First-principles data

ordered Si1.5Ge0.5C (Cc), (010) surface plane, thickness t = 5.0 Å / PBE+D3(BJ) (remark: doubtful: it includes the strain energy of another functional's geometry) / surface formation energy 1.7 J/m²
HfMoN2 (hafnium molybdenum nitride) (P-6) / PET-OMat-S (machine-learned potential) / K0 274 GPa
A15 Nb3Ga, neutral Ga vacancy defect, Nb-rich limit, 32-atom supercell / PET-MAD-S 1.6 (machine-learned potential) / E_form 2.7 eV
ZnTe (zinc telluride) / PBE / cell length a 6.179 Å / ρ 5.433 g/cc / nearest-neighbor distance averaged over all atoms 2.676 Å / shortest interatomic contact 2.676 Å [measured: a = 6.101 Å (zincblende, 298 K), density = 5.51 g/cm³ (300 K)]
PtNiGe2 (platinum nickel germanide) (Pmc21), (010) surface plane, thickness t = 18.2 Å / PBE / nearest-neighbor distance averaged over all atoms 2.420 Å / film thickness (nucleus to nucleus) 16.74 Å / shortest interatomic contact 2.394 Å
In2BiGaO6 (indium bismuth gallium oxide) (R3) / HSE06@PBE / calculated E_gap 2.6 eV
ordered Si0.5Ge0.5 (Cm), neutral Si vacancy defect (next to 1 Ge and 3 Si), Ge-rich limit, 36-atom supercell / PBEsol / E_form 2.6 eV
3R-molybdenum(IV) sulfide (R3m), 2D sheet, 1-layer-thick film / PBE+D2 / calculated lowest direct band-gap energy E_dir 1.786 eV